Task: estimate the GW (G₀W₀@PBE) result for In2GaAlO6 (P-6m2, #187) (at 9 GPa).
Answer: calculated electronic band gap 3.56 eV